- CsTi2Cl7 in P2/c: r²SCAN+U+rVV10 slope of E_g versus pressure -15.9 meV/GPa, calculated band gap volume deformation potential 0.32 eV, calculated V(∂E_g^dir/∂V) 0.47 eV, normalized volume derivative of the magnetic moment, (V/M)(dM/dV) 0.07, modulus of hydrostatic compression 20.4 GPa